Computed values

Li2GeSe3 (Cc) was studied in LDA, where its formation energy equals -0.76 eV/atom.
Co3MoCr2Ta6 (Immm) was studied in SevenNet-l3i5 (machine-learned potential), where its volume equals 14.9 Å³/atom.
Rb4H4TeSSe2 (Cm) was studied in PBEsol, where its volume equals 28.7 Å³/atom.
La2CF2 (P-3m1) was studied in rVV10, where its volume equals 18.5 Å³/atom.
ordered CaMgSn0.25Ge0.75 (I4mm) was studied in PBEsol, where its bulk modulus equals 46 GPa.
MgAuCsTe2 (Cmme) (+3% (010) biaxial strain, out-of-plane dimension fixed) was studied in PBEsol, where its energy relative to the unstrained cell equals 6.608 meV/atom and its mean in-plane stress, positive in tension equals 0.951 GPa.
WC-type hafnium monosulfide (P-6m2) was studied in LDA, where its volume equals 16.3 Å³/atom.
Sn2InPtBa (Imm2) ((001) in-plane biaxial strain of -1.6%) was studied in HSE06, where its density of states within about 0.2 eV of the Fermi level equals 0.332 states/eV per atom, its energy relative to the unstrained cell equals 3.620 meV/atom and its mean in-plane stress, positive in tension equals -1.413 GPa.
Within r2SCAN, cadmium gallate (P-42m) ((001) in-plane biaxial strain of +1.2%) (remark: without LO-TO splitting) is found to have a highest zone-center phonon of 680 cm-1.
Within SevenNet-l3i5 (machine-learned potential), LiAg4Cl5 (I4/m) is found to have a formation energy of -0.73 eV/atom.
CuMg2 (P63/mmc) (at the lattice parameters of Mg2Pd) was studied in HSE06, where its density of states within about 0.2 eV of the Fermi level equals 0.240 states/eV per atom.
Y2ScNiCu2Al3 (Amm2) was studied in r2SCAN, where its resistivity at 300 K equals 33.2 μΩ cm.
Within GFN1-xTB (tight binding), HfTi3CN3 (P4/mmm) is found to have a lowest optical phonon at the zone centre (negative if imaginary) of 125.7 cm⁻¹.
cubic barium calcium tungstate was studied in r2SCAN, where its static dielectric constant equals 31.6.
CrRbF6 (R-3) ((0001) in-plane biaxial strain of -1.2%) was studied in PBEsol, where its lowest optical phonon at the zone centre (negative if imaginary) equals 43.23 cm⁻¹.
ZrCuSn (P63mc) (+1.5% biaxial strain in the (0001) plane, other dimensions held) was studied in SCAN, where its density of states within about 0.2 eV of the Fermi level equals 0.318 states/eV per atom.
Within HSE06, Ga5N4Sb (Cm) is found to have a volume of 13.9 Å³/atom.
ZnPbSe2 (P63mc) was studied in r2SCAN, where its formation energy equals -0.60 eV/atom.
Zn3AuMg2 (R-3m) was studied in r2SCAN, where its resistivity at 300 K equals 9.5 μΩ cm.
LaAu2Zn2 (I4/mmm) (+1.5% uniaxial strain along [001], other dimensions held) was studied in r2SCAN+SOC, where its density of states within about 0.2 eV of the Fermi level equals 0.568 states/eV per atom.
NaNbO3 (P4mm) was studied in HSE06+BSE, where its median energy of the optical transitions equals 6.077 eV.
Within HISS, ScMgSi2 (P4/mmm) is found to have a volume of 16.8 Å³/atom.
Within TASK, Sr6AsN (C2/m) (uniaxial strain ε = -3% along [100]) is found to have a density of states within about 0.2 eV of the Fermi level of 0.698 states/eV per atom.
half-Heusler TaFeSb (F-43m) was studied in LDA, where its volume equals 16.5 Å³/atom.